Calculated properties

According to r²SCAN-D4//ωB97X-D3(BJ), the gas-phase dissociative electron attachment e⁻ + TaCl5(NMe3) → TaCl4(NMe3)⁻ + Cl (remark: not checked against measurements) has a thermochemical threshold E_th(0 K) of 2.26 eV.

At the PBEsol level, Ca/Si co-substituted wurtzite Al0.75Sc0.25N with cation-site fractions of 4.17% Ca and 4.17% Si (unstressed, disorder represented by a single Al32Sc12Si2Ca2N48 quasirandom cell) shows a static dielectric constant in the c-plane, strain-clamped of 9.91 and a clamped static relative permittivity along the c axis of 13.26.

At the rev-vdW-DF2 level, the decomposition of surface-bound CoH(PF3)4 to surface-bound CoH(PF3)3 and PF3 on silicon-terminated CoSi2(111) (remark: this method puts whole depositions too far uphill) shows an energy change of the surface reaction, each species adsorbed on its own of -1.40 eV.

At the PBE0-D3(BJ)//ωB97X-D3(BJ) level, NbBr5 + CH3 → NbBr4 + CH3Br (abstraction, gas phase) (remark: the same calculation in ωB97M-V missed its lab check on transition metals' reaction enthalpies) shows a Δ_rH(298 K) of -83.5 kJ mol⁻¹.

At the HSE06-D3(BJ)//r²SCAN+rVV10 level, the etch step (*Si)3SiCl + HF(g) → (*Si)3SiF + HCl(g) (HF replacing Cl) on Cl-terminated Si(111) (one Cl per surface Si atom) (1.15 nm² supercell) (remark: r2SCAN+rVV10 missed its lab check on barriers; a higher saddle may lie on the way) shows an energy barrier from the adsorbed reactants to the transition state of 1.61 eV, an E(TS) − E(separated reactants) of 1.48 eV and an energy barrier for the back reaction from the adsorbed product complex of 1.72 eV.

According to r²SCAN+rVV10, tricarbonyl(2,3-dimethylbutadiene)ruthenium adsorbed on diamond(100)-(2×1), with one H on each dimer atom (coverage 0.99 per nm², intact) has a shortest nonbonded H···H distance between adsorbate and surface of 2.03 Å.

According to HSE06-D3//r²SCAN+rVV10, EtOH adsorbed on amorphous Al2O3 with 7.2 F per nm² (coverage 0.90 per nm², intact) (remark: not checked against measurements; one small patch, and a learned potential made the glass; the surface is metastable, as it has a lower form) has an E_ads (negative for stable adsorption) of -1.63 eV.

At the r²SCAN+rVV10 level, a short-circuited Pt(111)/HfO2(001)/Pt(111) capacitor with a polar Pca2_1 film (single-domain slab with 8 cation planes, fcc platinum strained to fit it, atomically abrupt interfaces, polarization measured from the cubic fluorite structure) (remark: not checked against measurements; the electrode is strained by up to 6.2%; an electrode reconstructed) shows a zero-field out-of-plane polarisation of the structure at the film centre, referenced to the cubic fluorite phase of 59.1 μC/cm², an electric displacement field at the center of the film of 59.7 μC/cm² and a through-thickness strain in the middle of the film relative to bulk strained to the same in-plane lattice of -0.3 %.

At the HSE06 + transition-state theory with r²SCAN prefactors level, oxygen vacancy in amorphous Ga–Zn–O (Ga:Zn = 1:2) (simulation cell of 156 atoms, sample ID 2) (remark: a learned potential made the glass; not checked against measurements; corrected for the glass's own relaxation) shows a trap-limited defect diffusivity at 100 °C as log10(D in cm²/s), E_F at the CBM, trapping in charge state 0 of -27.2, a trap-limited defect diffusivity at 200 °C as log10(D in cm²/s), E_F at the CBM, trapping in charge state 0 of -22.0, a trap-limited defect diffusivity at 300 °C as log10(D in cm²/s), E_F at the CBM, trapping in charge state 0 of -18.6 and a trap-limited defect diffusivity at 400 °C as log10(D in cm²/s), E_F at the CBM, trapping in charge state 0 of -16.2.

According to r2SCAN, nitrogen incorporated in place of oxygen in an amorphous In-Zn-O network (In-to-Zn ratio of 1 to 1) (O site, originally CN = 4 with r(O–In) = 2.08, 2.09, 2.26, 2.33 Å) (remark: a learned potential made the glass; not checked against measurements, and a related check on crystals missed; a single hole may be bound too weakly; one site in one model; includes a lasting rearrangement of the glass) has a defect correlation energy U_eff of 0.19 eV.

At the r2SCAN level, C54 TiSi2 with P substituted on Ti sites at the (113) twin boundary (one solute per 0.72 nm² of boundary, lattice parameters ordered a < b < c) (remark: not checked against measurements; the fracture surfaces are metastable) shows a Rice-Wang change in cleavage work per impurity atom (negative when embrittling), impurity at its minimum-energy site on either cleaved surface of -2.14 eV, a segregation-induced change in ideal work of fracture per unit area, solute at its most stable site on either fracture surface of -0.48 J m-2 and an E(solute at its most stable site on either fracture surface) − E(solute substituted in bulk TiSi2) of -4.60 eV.

At the r²SCAN+rVV10 with PBEsol's Born charges and ε∞ level, rutile-type TiO2 with 2 Y on the Ti sublattice and 2 F on the O sublattice per 8-formula-unit cell (lowest-energy arrangement identified, unstressed, P1, a ≤ b in the ideal rutile setting, single-domain constant-strain response at 0 K) (remark: this method missed its lab check; the rutile cell is partly reconstructed; undoped rutile TiO2 comes out much too soft) shows an average static dielectric constant of 37.9, an a-axis static dielectric constant of 24.7, a total (electronic + ionic) dielectric constant along b of 25.4 and a static ε_r along c of 63.6.

At the transition-state theory on ωB97M-V//r²SCAN+rVV10 level, the reaction N-SiH2(NEt2)* + NH3 → N-SiH2(NH2)* + HNEt2 (co-reactant's ligand exchange; following N-H* + SiH2(NEt2)2 → N-SiH2(NEt2)* + HNEt2; the grafted Si is bonded to one NH of the surface) on (0001) surface of β-Si3N4 covered by 6.0 NH2 and 6.0 NH per nm² (surface cell area 1.50 nm²) (remark: r2SCAN+rVV10 missed its lab check on barriers) shows a log10 of the rate in s⁻¹ per unoccupied site for gas-phase reactant at 1 Torr crossing the barrier at 100 °C of -15.6, a log10 of the rate in s⁻¹ per unoccupied site for gas-phase reactant at 1 Torr crossing the barrier at 200 °C of -11.9, a log10 of the rate in s⁻¹ per unoccupied site for gas-phase reactant at 1 Torr crossing the barrier at 300 °C of -9.5, a log10 of the rate in s⁻¹ per unoccupied site for gas-phase reactant at 1 Torr crossing the barrier at 400 °C of -7.8, a lg(k/s⁻¹), adsorbed state → TS, at 100 °C of -8.2 and a lg(k/s⁻¹), adsorbed state → TS, at 200 °C of -4.0.

At the harmonic transition-state theory on optB88-vdW//rev-vdW-DF2 level, the reaction Ru(chd)(CO)3* → Ru(chd)(CO)2* + CO* on Ru(10-15) (chd: 1,3-cyclohexadiene) (remark: the same calculation in rev-vdW-DF2 missed its lab check on barriers; it probably has a faster way to split) shows a log10 k_fwd (s⁻¹) at 200 °C of 12.3, a log10 k_fwd (s⁻¹) at 300 °C of 12.5, a log10 k_fwd (s⁻¹) at 400 °C of 12.6, a 300 °C reverse rate constant per site at unit coverages, log10(k/s⁻¹) of -4.7 and a log10 of the reaction probability per gas-surface collision at 300 °C of 0.0.

According to r²SCAN+rVV10, an O atom (in ClMoO2; bonded to Mo) of the adsorbed product of the step N-H* + MoO2Cl2 → N-MoO2Cl* + HCl on aminated m-HfO2(001) (3.8 μ-NH2 nm⁻², 3.8 μ-OH nm⁻²) (adsorbed at an areal density of 0.95/nm²) (remark: the surface is metastable, as it has a lower form; the product may have lower forms) has a d(O–Mo) of 1.68 Å and a height relative to the topmost heavy atom of the surface before adsorption of 2.3 Å.

According to transition-state theory on ωB97M-V//PBE0-D3(BJ), the gas-phase reaction Fe(iPr-amd)2 + NH3 → Fe(NH2)(iPr-amd) + HiPr-amd (iPr-amd: N,N'-diisopropylacetamidinato) (remark: not checked against measurements; the saddle lies below the separated products; the reactants first form a complex; the barrier from the reactants' complex may be much higher) has a log10(k′/s⁻¹), with k′ the pseudo-first-order rate constant at 100 Pa co-reactant and 200 °C of 0.9, a log10(k′/s⁻¹), with k′ the pseudo-first-order rate constant at 100 Pa co-reactant and 300 °C of 2.6 and a log10(k′/s⁻¹), with k′ the pseudo-first-order rate constant at 100 Pa co-reactant and 400 °C of 2.5.

According to r²SCAN-D4//ωB97X-D3(BJ), dissociative electron attachment to gas-phase IrO2(OH)2 forming OH⁻ and IrO2(OH) (remark: not checked against measurements) has a thermochemical threshold E_th(0 K) of 0.32 eV.

At the transition-state theory on r²SCAN+rVV10 level, the reaction O-H* + MoCl5 → O-MoCl4* + HCl at a full inhibitor layer of acetylacetone (enol) (bound by Hacac + OH* → C5H7O2* + H2O; 3.1 per nm²), less one molecule per cell, on a-Ta2O5 with a surface OH coverage of 4.7 per nm² (1.27 nm² slab cell, gas phase at 10 Pa) (remark: not checked against measurements; one patch of a glass that a learned potential made; the slab has a lower form; with estimated vibrations) shows a log10 of the net turnover frequency in s⁻¹ at 250 °C, neglecting competing reactions of 4.1, a log10 of the net turnover frequency in s⁻¹ at 400 °C, neglecting competing reactions of 4.1 and a log10 of the net turnover frequency in s⁻¹ at 550 °C, neglecting competing reactions of 3.9.

According to r²SCAN-D4/SMD//B3LYP-D4, the aqueous-phase reaction between B(OH)2(NHBH2) and HF forming BH2(NH2) and BF(OH)2 (in pure water, 1 M undissociated molecules, continuum solvation only) (remark: ωB97M-V favors borates' fluorination far too much, to judge by measurements; the continuum hydrates HF too weakly) has a free-energy change ΔG from reactants to products at 25 °C of -64.5 kJ mol⁻¹.

According to r²SCAN ΔSCF on r²SCAN+rVV10 geometries, a surface Mo atom (bonded to 10 Mo, and to Zn of the adsorbate; level with the adsorbate-free surface's top heavy atom; one of 3 alike) beside the adsorbed product of the step ZnEt2 → ZnEt* + Et* on bare Mo(110) (coverage 0.89 per nm²) (remark: its lab check passed, but had no case like this; the product may have lower forms) has a binding energy of the Mo 3d5/2 photoemission line (zero at the Fermi level, calibrated using one measured line) of 227.63 eV, a Mo 3d5/2 core-level shift with respect to the substrate line of -0.27 eV, a ΔBE_initial(Mo 3d5/2) vs. substrate peak of -0.16 eV and a final-state relaxation term in BE(Mo 3d5/2) − BE(substrate Mo 3d5/2) of -0.11 eV.

At the DD-PBE0 on HSE06 geometries level, N substituting for O (NO) in ZnO (0 charge state, S = 1/2, symmetry close to Cs) (remark: its structure isn't quite that of the measured centre) shows a spin population summed over all N atoms of 0.69 electrons, a spin population summed over all O atoms of 0.17 electrons and a spin population summed over all Zn atoms of 0.14 electrons.

At the ωB97X-D3(BJ) level, the pre-reactive complex for the protonolysis reaction CoCl2 + HI → CoClI + HCl in the gas phase (S = 3/2) shows a Co-Cl bond length (bond that breaks during the reaction) of 2.15 Å, a Mayer bond order of the Co–Cl bond broken in the reaction of 0.98, a H-I bond length (bond that breaks during the reaction) of 1.61 Å, a Mayer bond order of the H–I bond broken in the reaction of 0.96, a Co–I distance (bond formed in the reaction) of 2.71 Å and a MBO of the Co–I bond that forms in the reaction of 0.45.

According to PBEsol, D022 TaNi3 (I4/mmm) (remark: not checked against measurements) has a ρ₀λ product along a (constant mean free path approximation) of 12.3 ×10⁻¹⁶ Ω m², a ρλ along the c axis at constant λ of 15.8 ×10⁻¹⁶ Ω m² and a direction-averaged ρ₀λ product (constant mean free path approximation) of 13.3 ×10⁻¹⁶ Ω m².

According to PBEsol, t-phase (P42/nmc) ZrO2 with Al dopants on 6.25% of cation sites and both compensating (1.56%) and uncompensated (1.56%) vacancies on the O sublattice (unstressed, disorder represented by a single Zr30Al2O62 quasirandom cell) (remark: not checked against measurements) has a mean electronic dielectric constant of 5.73.

According to rev-vdW-DF2, CH3CCH adsorbed on Rh(111) (remark: this method missed its lab check on binding energies) has a ΔG_ads (harmonic approximation, 200 °C, 10 Pa) of -1.54 eV, a ΔG_ads (harmonic approximation, 300 °C, 10 Pa) of -1.28 eV and a ΔG_ads (harmonic approximation, 400 °C, 10 Pa) of -1.02 eV.

At the transition-state theory on CCSD(T)//PBE0-D3(BJ) level, the gas-phase reaction Si(OEt)4 + NH3 → Si(NH2)(OEt)3 + EtOH (remark: not checked against measurements; the barrier from the reactants' complex may be much higher) shows a log10(k′/s⁻¹), with k′ the pseudo-first-order rate constant at 100 Pa co-reactant and 200 °C of -12.0, a log10(k′/s⁻¹), with k′ the pseudo-first-order rate constant at 100 Pa co-reactant and 300 °C of -9.5 and a log10(k′/s⁻¹), with k′ the pseudo-first-order rate constant at 100 Pa co-reactant and 400 °C of -7.7.

According to B2GP-PLYP-D3(BJ)//ωB97X-D3(BJ), the gas-phase dissociation HfCl4(PMe3) → HfCl3(PMe3) + Cl (remark: not checked against measurements) has a ΔE_diss(0 K) of 5.15 eV.

At the PBEsol on r²SCAN geometries level, the I2 stacking fault on (0001) in InN (P63mc) (with 10×10²⁰ free holes per cm³) (remark: not checked against measurements) shows a fault energy per unit area of 66.8 mJ/m².

According to PBEsol on r²SCAN geometries, Al interstitial migration in Mo2C (Pbcn) (setting with a shortest and b longest) (remark: not checked against measurements) has a diffusion barrier along [001] of 1.02 eV, a barrier to long-range 3D migration of 1.83 eV and a dissolution energy of Al at the rate-limiting saddle point (reference: bulk aluminum) of 5.56 eV.

According to RPBE, interstitial Si in Ru2Si (Pnma) (remark: the same calculation in r2SCAN missed its lab check on diffusion in compounds; a lower path may exist) has an E_m (∥ a) of 0.94 eV, an activation energy for diffusion along a (formation + migration), stoichiometric crystal at 300 °C of 3.74 eV, a diffusion barrier along [100] with the lowest metastable state along the pathway as the energy zero of 0.35 eV, a b-axis migration barrier of 0.76 eV, a b-axis diffusion activation energy, E_f + E_m, stoichiometric crystal at 300 °C of 3.56 eV and a migration barrier along c of 0.84 eV.

At the r2SCAN level, a single silicon atom adsorbed on the lutetium-terminated (010) face of LuSi in the CrB structure (bulk-truncated surface, most stable termination) (remark: not checked against measurements; this ideal face wouldn't be stable in equilibrium) shows an effective energy of formation at 300 °C with respect to the bulk stoichiometric crystal of -0.43 eV.

At the ωB97M-V//r²SCAN+rVV10 level, the reaction O-SiH2I* + NH3 → O-SiH2(NH2)* + HI (co-reactant's ligand exchange; following O-H* + SiH2I2 → O-SiH2I* + HI; the grafted Si is bonded to one O of the surface) on OH-terminated α-cristobalite SiO2(101), 4.9 single SiOH/nm² (surface cell area 1.63 nm²) (remark: r2SCAN+rVV10 missed its lab check on barriers; a lower path may exist; the saddle covers only part of the step) shows an activation barrier from the adsorbed state of 0.60 eV, an apparent activation energy (TS relative to the separated reactants) of -0.05 eV, a ΔE‡_rev (referenced to an intermediate) of 0.51 eV and an overall energy barrier including desorption (largest rise from any state to a later one) of 0.69 eV.